r2SCAN meta-GGA run on tetragonal In2TeS4(001) in P42/mcm, #132 finished: surface energy γ = 0.22 J m⁻²
r2SCAN meta-GGA run on cubic Pt6TaMg in Fm-3m, #225 finished: ΔH_f = -0.75 eV per atom
r2SCAN meta-GGA run on Pr2Zr2O7 in Fd-3m, (331) surface finished: surface energy γ = 1.29 J m⁻²
r2SCAN meta-GGA run on monoclinic Fe2Sr2Ge2N in C2/m, #12 finished: compression modulus = 56 GPa
r2SCAN+U run on CrSnAsO6 in P312 finished: total magnetic moment per atom = 0.00 μB per atom
r2SCAN+U run on triclinic Ta5Li7O16 in P1, #1, without spin polarization finished: density = 6.60 g cm⁻³
r2SCAN meta-GGA run on orthorhombic RhNi31Mo16 in Fmm2, #42 finished: total magnetic moment per atom = 0.00 μB per atom
r2SCAN meta-GGA run on tetragonal Al2BaGe2(116) in I4/mmm, #139 finished: WF = 3.74 eV